Simulation summary

Crystal, Symmetry, Theory, net magnetic moment μ [μB per atom]
MoS2Br3, P-1, r2SCAN+U+rVV10, 0.00
CoAsP2, Immm, r2SCAN, 0.00
Hg4AsSeBr, R3m, r2SCAN+rVV10, 0.00
MgPo, F-43m, HSEsol, 0.00
P3N5, Pbam, r2SCAN, 0.00
TlVCl3, Pnma, r2SCAN+rVV10, 0.00
PbFeO3, P4mm, r2SCAN+U, 0.11
PtReF6, C2/m, r2SCAN, 0.00
Pt2ZrIn, P63/mmc, r2SCAN, 0.00
MoReAlGe3, P4/nmm, PBE, 0.00
Sr2BN2(N3), R-3m, r2SCAN+rVV10, 0.00
PbAu2Cl4, P4/mmm, HSE06, 0.00